Simulation summary

Calculations on EuZnSbF [P4/nmm] (at 300 K) with r2SCAN yield a lattice thermal conductivity κL of an individual 100 nm crystallite along the a axis of 2.1 W/m·K, a κL ∥ b (within one 100 nm grain) of 2.1 W/m·K and a phonon thermal conductivity in the c direction inside one 100 nm grain of 1.4 W/m·K.

With r2SCAN, we obtain for ZnCuLaP2 [No. 156] (at 300 kelvin) a lattice thermal conductivity κL of an individual 100 nm crystallite along the a axis of 4.9 W/m·K, a κL ∥ b (within one 100 nm grain) of 4.9 W/m·K and a phonon thermal conductivity in the c direction inside one 100 nm grain of 2.0 W/m·K.